DFT results

monoclinic KNO₂ in #8 | GGA-PBEsol | lowest optical-branch frequency at the BZ center (negative for an imaginary mode): 97.07 cm-1 | ⟨ε∞⟩: 2.101 | zero-frequency electronic refractive index (directional average): 1.450; vs observed: KNO2 (R-3m): refractive index 1.4 (at 589 nm, along c)
NbSSe, two-dimensional (2D) nanosheet | GGA-PBE | workfunction: 5.81 eV
Mg2CdZnTe4 in P3m1 | GGA-PBEsol | elastic stiffness constant C13: 26.99 GPa | elastic stiffness constant C33: 70.35 GPa | elastic stiffness constant C44: 10.92 GPa | isotropic Poisson ratio (VRH): 0.348 | polycrystalline longitudinal sound velocity: 3.497 km/s | transverse sound velocity vt of the polycrystalline aggregate: 1.688 km/s
monoclinic Rb₃TaNb₂O₉ in #8, using the K₃TaNb₂O₉ cell parameters | GGA-PBEsol | me*: 0.48 mₑ
hexagonal Fe₃SSe₂ in #187 | GGA-PBE | lattice constant a: 3.713 Å | lattice parameter c: 15.29 Å | ρ_calc: 6.504 g/cm3 | ⟨dNN⟩: 2.428 Å | minimum first-shell distance around S: 2.402 Å | largest S–ligand distance in the first coordination shell: 2.483 Å
Ta3Nb2Ru5 in P4/mmm, -2% biaxial strain in the (110) plane | LDA | density of states within about 0.2 eV of the Fermi energy: 1.016 states/eV per atom
HgZnCl₄, two-dimensional (2D) nanosheet | GGA-PBE | electron affinity (EA): 4.88 eV
tetragonal PbTiO₃, ε_biax = +1.6% in the (001) plane, all other strains zero | GGA-PBEsol | ⟨dNN⟩: 2.007 Å | minimum first-shell distance around Ti: 1.765 Å | largest Ti–ligand distance in the first coordination shell: 1.998 Å
WSe₂, two-dimensional (2D) nanosheet, using the WS₂ cell parameters | HSE06@PBE | computed energy gap: 1.92 eV
rhombohedral Pd₂Ni₃ in #166 | MACE-MPA-0 (machine-learned potential) | elastic stiffness constant C44: 73.02 GPa
rhombohedral Nb₃TaC₄ in #166 | PET-OMat-S (machine-learned potential) | Hill-averaged shear modulus GH: 160.4 GPa | Young's modulus E in the Hill approximation: 406.8 GPa | elastic stiffness constant C11: 495.7 GPa | elastic stiffness constant C12: 173.8 GPa | elastic stiffness constant C13: 208.2 GPa | elastic stiffness constant C33: 460.8 GPa
CsLiSO in P3m1, on the lattice of RbLiSO | r²SCAN | me*: 0.73 mₑ
Al4PN3 in P-43m | MACE-MPA-0 (machine-learned potential) | empirically estimated Vickers hardness: 10.71 GPa | polycrystalline longitudinal sound velocity: 9.105 km/s | transverse sound velocity vt of the polycrystalline aggregate: 4.877 km/s | elastic-constant Debye temperature TD: 697.0 K
monoclinic MnFe₄Pt₅ in #10 | MACE-MPA-0 (machine-learned potential) (remark: not the ground state) | Hill-averaged shear modulus GH: 75.29 GPa | Young's modulus E in the Hill approximation: 199.5 GPa
YAlN2 in R-3m | PW91 (remark: without LO-TO splitting) | maximum zone-center phonon frequency (no LO-TO splitting): 612 cm-1
Pb2SSe in C2/c | PET-OMat-S (machine-learned potential) | Hill-averaged shear modulus GH: 24.46 GPa | Young's modulus E in the Hill approximation: 62.85 GPa | maximum phonon frequency at Γ (simulation cell): 191.5 cm-1 | configurational energy (C2/m ordering taken as zero): 0.022 meV per atom